NiO⁺ + OH⁻ channel in the electron-impact ion-pair dissociation of gas-phase NiO(OH) by ωB97M-V//ωB97X-D3(BJ) (remark: not checked against measurements) -> thermochemical threshold at 0 K 10.86 eV
gaseous SeH(NH2), name: amidohydridoselenium by binary-encounter-Bethe (BEB) theory on Hartree-Fock orbitals with an ωB97M-V threshold (remark: not checked against measurements) -> ⟨σ_ion v⟩ for Maxwellian electrons at kT_e = 2 eV 3.2e-16 m³/s, ⟨σ_ion v⟩ for Maxwellian electrons at kT_e = 3 eV 2.2e-15 m³/s, ⟨σ_ion v⟩ for Maxwellian electrons at kT_e = 5 eV 1.2e-14 m³/s, ⟨σ_ion v⟩ for Maxwellian electrons at kT_e = 10 eV 5.6e-14 m³/s